1. bare (010) surface of NiSi (space group Pnma, b < a and b < c), O atom (bonded to C; one of 2 alike) of intact adsorbed CoCp(CO)2, coverage 0.89 per nm²: r2SCAN on r2SCAN+rVV10 geometries (remark: the thin slab distorts; the surface is metastable, as it has a lower form; partly dissociated, with a bond stretched by over 18%) initial-state O 1s CLS range over like atoms (max − min) 0.14 eV